r2SCAN gives NiNd4Si3O13 [P63] a shear modulus G of 57 GPa and an E of 150 GPa.

r2SCAN+rVV10 gives Bi6GeTe9I2 [P-3m1] a mass density of 7.13 g cm⁻³, an energy above the convex hull of competing phases of 22 meV/atom and an atomization energy per atom of 2.76 eV atom⁻¹.

Boltzmann equation in PET-MAD, on a structure that the potential relaxed and DFT didn't gives Al4MgAs4Se [I-4] (temperature: 300) an isotropic average of the lattice thermal conductivity κl at 300 K from MLP-based BTE calculations of 26.41 W/m·K, a highest principal lattice thermal conductivity at 300 K from the Peierls–Boltzmann equation with a machine-learned force field of 26.79 W/m·K, a lattice contribution to the thermal conductivity at 300 K, minimized over direction (Boltzmann equation, ML interatomic potential) of 25.64 W/m·K, a max-to-min anisotropy ratio of the phonon thermal conductivity at 300 K from BTE calculations with a machine-learned force field of 1.04, a direction-averaged LTC in the isotopically pure limit at 300 K (MLP-based phonon BTE) of 26.79 W/m·K and a mean relative phonon linewidth at 300 K (BTE, machine-learning potential) of 0.62 %.

r2SCAN predicts that NiMoB2 [Pnma] has a mass density of 8.05 g cm⁻³, an energy above the convex hull of competing phases of -3 meV/atom, an atomization energy per atom of 6.08 eV atom⁻¹ and a total DOS at the Fermi energy of 0.28 per eV per atom.